Calculated properties

HSE predicts that La-W co-doped m-HfO2 (P21/c), 6.25 cat% La and 3.12 cat% W (unstressed, disorder represented by a single Hf29La2WO64 quasirandom cell) has a mean static permittivity (at fixed strain) of 19.0, a lowest principal static permittivity (at fixed strain) of 15.4, a middle principal static permittivity (at fixed strain) of 19.5 and a highest principal static permittivity (at fixed strain) of 22.2.

r²SCAN predicts that Al-doped polar orthorhombic Hf0.25Zr0.75O2 (Pca2₁) with Al on 6.25% of cation sites and charge-compensating vacancies on 1.56% of O sites (unstressed, disorder represented by a single Zr23Hf7Al2O63 quasirandom cell) has a mean static permittivity (at fixed strain) of 27.9, a static permittivity along the long axis a (at fixed strain) of 20.8, a static permittivity along b (at fixed strain) of 28.4 and a static permittivity along the polar axis c (at fixed strain) of 34.5.

r2SCAN+rVV10 with PBEsol's Born charges and ε∞ predicts that anatase TiO2 co-doped with 1 Dy on Ti and 1 F on O sites per 16 formula units (lowest-energy ordering among those searched, stress-free, space group Pm, ideal anatase axes with a ≤ b, single domain at 0 K, strain fixed) (remark: this method missed its lab check; functionals give different space groups; the cell is polar, so this may be a frozen ferroelectric's response) has a mean static permittivity of 47.3, a static permittivity along a of 50.4, a static permittivity along b of 65.2 and a static permittivity along c of 26.4.

r2SCAN+rVV10 gives Ca-Ta co-doped m-ZrO2 (P21/c), 6.25 cat% Ca and 12.5 cat% Ta (unstressed, disorder represented by a single Zr26Ta4Ca2O64 quasirandom cell) a mean static permittivity (at fixed strain) of 20.3, a lowest principal static permittivity (at fixed strain) of 16.4, a middle principal static permittivity (at fixed strain) of 21.4 and a highest principal static permittivity (at fixed strain) of 23.2.

r2SCAN+rVV10 predicts that polar orthorhombic (Pca21) ZrO2 with Sr on 6.25% of the cation sites and Ta on 12.5% of the cation sites (stress-free, one quasi-random Zr26Ta4Sr2O64 cell) has a mean static permittivity (at fixed strain) of 28.5, a static permittivity along the long axis a (at fixed strain) of 22.4, a static permittivity along b (at fixed strain) of 32.0 and a static permittivity along the polar axis c (at fixed strain) of 31.1.

HSE predicts that silver-doped tetragonal Hf0.5Zr0.5O2 (space group P42/nmc) with Ag on 6.25% of its cation sites and compensating vacancies on 4.69% of its O sites (unstressed, disorder represented by a single Hf15Zr15Ag2O61 quasirandom cell) (remark: the same calculation in r2SCAN+rVV10 missed its lab check; the tetragonal cell is distorted, and is tetragonal only on average) has a mean static permittivity (at fixed strain) of 26.9, a lowest principal static permittivity (at fixed strain) of 23.9, a middle principal static permittivity (at fixed strain) of 25.8 and a highest principal static permittivity (at fixed strain) of 31.0.

r2SCAN+rVV10 predicts that scandium-doped tetragonal ZrO2 (space group P42/nmc) with Sc on 12.5% of its cation sites and compensating vacancies on 3.12% of its O sites (polar-phase (001) in-plane lattice, ε∥ = +2%, this phase in its lowest-energy epitaxial orientation, single quasirandom Zr28Sc4O62 supercell) (remark: this method missed its lab check; the tetragonal cell is distorted, and is tetragonal only on average) has a mean static permittivity (at fixed strain) of 18.3, a static permittivity normal to the film (at fixed strain, with its fourfold axis in the film's plane) of 19.5, a lowest principal static permittivity (at fixed strain) of 15.2, a middle principal static permittivity (at fixed strain) of 19.8 and a highest principal static permittivity (at fixed strain) of 20.0.

r²SCAN predicts that terbium-doped tetragonal HfO2 (space group P42/nmc) with Tb on 18.8% of its cation sites and compensating vacancies on 4.69% of its O sites (unstressed, disorder represented by a single Hf26Tb6O61 quasirandom cell) (remark: the same calculation in r2SCAN+rVV10 missed its lab check; the tetragonal cell is distorted, and is tetragonal only on average; linear only in small fields; functionals disagree widely; nearer to cubic than to tetragonal) has a mean static permittivity (at fixed strain) of 53.8, a lowest principal static permittivity (at fixed strain) of 27.9, a middle principal static permittivity (at fixed strain) of 32.9 and a highest principal static permittivity (at fixed strain) of 100.5.

r2SCAN+rVV10 predicts that polar orthorhombic (Pca21) ZrO2 with Nd on 6.25% of the cation sites and compensating vacancies on 1.56% of the O sites ((001) film at -2% biaxial strain, one quasi-random Zr30Nd2O63 cell) (remark: not checked against measurements) has a mean static permittivity (at fixed strain) of 25.0, a static permittivity normal to the film (at fixed strain) of 29.9, a mean optical permittivity of 5.02, a static permittivity along the long axis a (at fixed strain) of 20.5, a static permittivity along b (at fixed strain) of 24.5 and a static permittivity along the polar axis c (at fixed strain) of 29.9.

LDA gives tetragonal (P42/nmc) Hf0.5Zr0.5O2 with Zn on 6.25% of the cation sites and W on 6.25% of the cation sites (stress-free, one quasi-random Hf14Zr14Zn2W2O64 cell) (remark: the same calculation in r2SCAN+rVV10 missed its lab check; the tetragonal cell is distorted, and is tetragonal only on average; the cell is held, and may deform if free; linear only in small fields; functionals disagree widely) a mean static permittivity (at fixed strain) of 67.3, a lowest principal static permittivity (at fixed strain) of 20.2, a middle principal static permittivity (at fixed strain) of 66.4 and a highest principal static permittivity (at fixed strain) of 115.3.

LDA gives Al-Mo co-doped m-Hf0.5Zr0.5O2 (P21/c), 12.5 cat% Al and 6.25 cat% Mo (unstressed, disorder represented by a single Hf13Zr13Al4Mo2O64 quasirandom cell) a mean static permittivity (at fixed strain) of 21.5, a lowest principal static permittivity (at fixed strain) of 15.8, a middle principal static permittivity (at fixed strain) of 20.4 and a highest principal static permittivity (at fixed strain) of 28.3.

GGA-PBEsol gives a (001) superlattice composed of the perovskites BaTiO3 and BaZrO3 (3 and 1 cation planes in turn, stress-free, space group Pmc21, pseudocubic axes a ≤ b, single domain at 0 K and fixed strain) (remark: the same calculation in r2SCAN+rVV10 missed its lab check; the cell is polar, so this may be a frozen ferroelectric's response) a mean static permittivity of 55.0, a static permittivity normal to the layers of 103, a static permittivity along a of 31.2, a static permittivity along b of 31.2 and a static permittivity along c of 103.

LDA gives P42/nmc-phase HfO2 whose cation sites are 12.5% Gd and whose anion sites are 6.25% F (unstressed, disorder represented by a single Hf28Gd4O60F4 quasirandom cell) (remark: the same calculation in r2SCAN+rVV10 missed its lab check; the tetragonal cell is distorted, and is tetragonal only on average) a mean static permittivity (at fixed strain) of 46.3, a lowest principal static permittivity (at fixed strain) of 21.5, a middle principal static permittivity (at fixed strain) of 34.7 and a highest principal static permittivity (at fixed strain) of 82.8.

r2SCAN+rVV10 predicts that Sr-Ta co-doped m-Hf0.5Zr0.5O2 (P21/c), 3.12 cat% Sr and 6.25 cat% Ta (unstressed, disorder represented by a single Zr15Hf14Ta2SrO64 quasirandom cell) has a mean static permittivity (at fixed strain) of 19.2, a lowest principal static permittivity (at fixed strain) of 15.5, a middle principal static permittivity (at fixed strain) of 20.3 and a highest principal static permittivity (at fixed strain) of 22.0.

GGA-PBEsol predicts that tetragonal (P42/nmc) HfO2 with Nd on 6.25% of the cation sites and compensating vacancies on 1.56% of the O sites (clamped to the polar phase's (001) plane at 0% biaxial strain, in its own lowest orientation, one quasi-random Hf30Nd2O63 cell) (remark: the same calculation in r2SCAN+rVV10 missed its lab check; the tetragonal cell is distorted, and is tetragonal only on average) has a mean static permittivity (at fixed strain) of 30.6, a static permittivity normal to the film (at fixed strain, with its fourfold axis in the film's plane) of 29.9, a lowest principal static permittivity (at fixed strain) of 26.0, a middle principal static permittivity (at fixed strain) of 29.6 and a highest principal static permittivity (at fixed strain) of 36.3.

r2SCAN+rVV10 with PBEsol's Born charges and ε∞ predicts that a perovskite SrZrO3 supercell of 8 formula units with 2 Sr replaced by Nd and another 1 Sr removed (minimum-energy configuration among those sampled, fully optimized, Pm symmetry, a ≤ b ≤ c in pseudocubic notation, monodomain, clamped-cell response at 0 K) (remark: this method missed its lab check) has a mean static permittivity of 29.1, a static permittivity along a of 31.5, a static permittivity along b of 28.6 and a static permittivity along c of 27.2.

LDA predicts that B1 ZnO with 1 substitutional Be on the Zn sublattice per 16-formula-unit supercell (sp. gr. R3m, zero-stress lattice held fixed, one domain at 0 K, pseudocubic a, b, c from shortest to longest) (remark: the same calculation in r2SCAN+rVV10 missed its lab check) has a mean static permittivity of 23.7, a static permittivity along a of 23.7, a static permittivity along b of 23.7 and a static permittivity along c of 23.7.

GGA-PBEsol gives barium-doped tetragonal HfO2 (space group P42/nmc) with Ba on 6.25% of its cation sites and compensating vacancies on 3.12% of its O sites (polar-phase (001) in-plane lattice, ε∥ = -2%, this phase in its lowest-energy epitaxial orientation, single quasirandom Hf30Ba2O62 supercell) (remark: the same calculation in r2SCAN+rVV10 missed its lab check; the tetragonal cell is distorted, and is tetragonal only on average) a mean static permittivity (at fixed strain) of 26.9, a static permittivity normal to the film (at fixed strain, with its fourfold axis along the film's normal) of 23.7, a lowest principal static permittivity (at fixed strain) of 22.9, a middle principal static permittivity (at fixed strain) of 28.2 and a highest principal static permittivity (at fixed strain) of 29.5.

GGA-PBEsol predicts that lithium-doped tetragonal Hf0.5Zr0.5O2 (space group P42/nmc) with Li on 6.25% of its cation sites and compensating vacancies on 4.69% of its O sites (unstressed, disorder represented by a single Hf15Zr15Li2O61 quasirandom cell) (remark: the same calculation in r2SCAN+rVV10 missed its lab check; the tetragonal cell is distorted, and is tetragonal only on average; the cell is held, and may deform if free; nearer to cubic than to tetragonal) has a mean static permittivity (at fixed strain) of 28.7, a lowest principal static permittivity (at fixed strain) of 25.3, a middle principal static permittivity (at fixed strain) of 29.5 and a highest principal static permittivity (at fixed strain) of 31.2.

r2SCAN+rVV10 with PBEsol's Born charges and ε∞ gives a (110) superlattice composed of the perovskites BaTiO3 and BaSnO3 (2 and 2 cation planes in turn, stress-free, space group Pma2, pseudocubic axes a ≤ b, single domain at 0 K and fixed strain) (remark: this method missed its lab check; the cell is polar, so this may be a frozen ferroelectric's response) a mean static permittivity of 38.7, a static permittivity normal to the layers of 31.8, a static permittivity along a of 48.2, a static permittivity along b of 48.2 and a static permittivity along c of 19.9.

r2SCAN+rVV10 with PBEsol's Born charges and ε∞ predicts that perovskite-type SrTiO3 in which barium replaces 4 of the strontium atoms in 8 formula units (one quasi-random cell, (111) film at 0% biaxial strain, space group Cc, pseudocubic axes a ≤ b ≤ c, single domain at 0 K and fixed strain) (remark: this method missed its lab check; for one orientation of the dopants; the cell is polar, so this may be a frozen ferroelectric's response; omits the quantum motion that keeps real SrTiO3 non-polar) has a mean static permittivity of 110, a static permittivity normal to the film of 128, a static permittivity along a of 124, a static permittivity along b of 103 and a static permittivity along c of 103.

r²SCAN gives Mg- and Nb-codoped o-HfO2 (Pca2₁), Mg at 6.25% and Nb at 12.5% of the cation sublattice (unstressed, disorder represented by a single Hf26Nb4Mg2O64 quasirandom cell) a mean static permittivity (at fixed strain) of 24.1, a static permittivity along the long axis a (at fixed strain) of 21.0, a static permittivity along b (at fixed strain) of 26.1 and a static permittivity along the polar axis c (at fixed strain) of 25.3.

r2SCAN+rVV10 predicts that monoclinic (P21/c) HfO2 with La on 12.5% of the cation sites and compensating vacancies on 3.12% of the O sites, with the dopants filling adjacent cation planes in turn, normal to the polar phase's b axis (stress-free, Hf28La4O62 cell) has a mean static permittivity (at fixed strain) of 19.4, a lowest principal static permittivity (at fixed strain) of 16.7, a middle principal static permittivity (at fixed strain) of 19.8 and a highest principal static permittivity (at fixed strain) of 21.5.

r²SCAN gives Pca2₁ Hf0.5Zr0.5O2 with 12.5% La on cation sites and 6.25% F on anion sites (unstressed, disorder represented by a single Hf14Zr14La4O60F4 quasirandom cell) a mean static permittivity (at fixed strain) of 24.8, a static permittivity along the long axis a (at fixed strain) of 21.2, a static permittivity along b (at fixed strain) of 25.8 and a static permittivity along the polar axis c (at fixed strain) of 27.4.